| Compound | Space group | Case | Functional | Remark | Defect formation energy [eV] |
|---|---|---|---|---|---|
| Sc-Cu-Zn compound ScCu2Zn10 | P-1, #2 | neutral C interstitial, 26-atom supercell, elemental reference states | DFT (PBEsol) | - | 2.0 |
| Sr3La3Si4 (strontium lanthanum silicide) | C2, #5 | neutral Sr-on-La antisite (site 1 of 2), 30-atom supercell, elemental reference states | DFT (PBEsol) | - | 0.7 |
| In2Ga3Al3Sb8 | P1 | neutral In-on-Al antisite (site 2 of 3), 32-atom cell, from the pure elements | hybrid DFT (HSE06) | - | 0.2 |
| Na2SnF6 (sodium tin fluoride) | P-31m, #162 | neutral vacancy on the F sublattice, 27-atom supercell, elemental reference states | r2SCAN+D3(BJ) | - | 5.2 |
| Ba-Co-Ga compound BaCo2Ga9 | P6/mmm, #191 | neutral H interstitial, 24-atom supercell, elemental reference states | DFT (PBEsol) | - | 0.3 |
| Ba2YbBiO6 | R-3 | neutral Ba vacancy, 30-atom cell, from the pure elements | DFT (r2SCAN) | doubtful | 9.3 |
| Na2YAgI6 (sodium yttrium silver iodide) | R3, #146 | neutral Na self-interstitial, 30-atom supercell, elemental reference states | DFT (r2SCAN) | - | -0.2 |
| AlIn3N3P | P3m1, #156 | neutral N self-interstitial, 32-atom supercell, elemental reference states | DFT (PBEsol) | - | 0.7 |
| Mn3TeO8 | P2, #3 | neutral vacancy on the O sublattice (site 1 of 4), 24-atom supercell, elemental reference states | DFT (PBEsol) | - | 3.1 |
| GeSi11C2 | Cm, #8 | neutral vacancy on the Si sublattice (site 11 of 11), 28-atom supercell, elemental reference states | DFT (LDA) | doubtful: it includes the strain energy of another functional's geometry | 2.5 |
| Rb2PdAgF6 (rubidium palladium silver fluoride) | I4/mmm, #139 | neutral vacancy on the F sublattice (site 1 of 2), 30-atom supercell, elemental reference states | DFT (PBEsol) | - | 2.8 |
| ScNi6P4 | P-6m2 | neutral Sc-on-Ni antisite (4-fold site), 33-atom cell, from the pure elements | DFT (LDA) | doubtful: it includes the strain energy of another functional's geometry | 0.4 |
| La-Sc-Pd compound LaScPd2 | P4/mmm, #123 | neutral Pd-on-Sc antisite, 32-atom supercell, elemental reference states | MACE-MPA-0 (machine-learned potential) | - | 0.9 |
| Ti3Ni2Si3 (titanium nickel silicide) | Cmcm, #63 | neutral vacancy on the Ni sublattice, 48-atom supercell, elemental reference states | vdW-DF2 | doubtful: it includes the strain energy of another functional's geometry | 1.1 |
| MgLaRu2Ge2 | P4mm | neutral Ge-on-Mg antisite, 24-atom cell, from the pure elements | optB88-vdW | doubtful: it includes the strain energy of another functional's geometry | 0.9 |
| CdHgSSe | Cm | neutral S vacancy (site 2 of 4), 32-atom cell, from the pure elements | PET-OMAD-S (machine-learned potential) | - | 1.6 |